Simulation summary

Q: What does rev-vdW-DF2 give for SnSSe on SnS2 with the Se plane at the interface (Se-Sn-S upward), AbC AbC stacking (sites lettered from the bottom, anions in capitals, strained to a common lattice) (remark: not checked against measurements)?
A: The dipole potential step (upper vacuum relative to lower vacuum) is -201.7 mV, the interlayer shear frequency ωS in the rigid-layer model is 20.2 1/cm and the rigid-layer compressional mode frequency is 30.7 1/cm.

Q: What does HSE06-D3(BJ) on r2SCAN+rVV10 geometries give for a bilayer of SnSSe (Se-Sn-S from the bottom) on HfSe2 midway between AbC AbC and AbC BcA stacking (sites lettered from the bottom, anions in capitals, strained to a common lattice) (remark: not checked against measurements)?
A: The dipole potential step (upper vacuum relative to lower vacuum) is -330.9 mV.